First-principles data

formula; case; method; remark; binding energy per atom relative to isolated adatoms (positive = bound) [eV]; ΔE for detaching one adatom to infinite separation on the surface [eV]; E/atom above the bulk metal [eV]; E_b/n relative to isolated gas-phase atoms (positive = bound) [eV]; E_4 + E_2 − E_N (adsorbed clusters, N the total number of atoms) [eV]; E_3 + E_3 − E_N (adsorbed clusters, N the total number of atoms) [eV]
W_6/NH-TiN(111) (full NH layer on the next N sites); putative global minimum, unreacted with the surface; RPBE; "the same calculation in r2SCAN+rVV10 missed its lab check; a larger cell may hold a lower, longer shape; rests on an intact structure that is metastable against reacting with the surface; an idealized termination"; 1.22; 2.13; 2.70; 4.96; 2.03; 3.04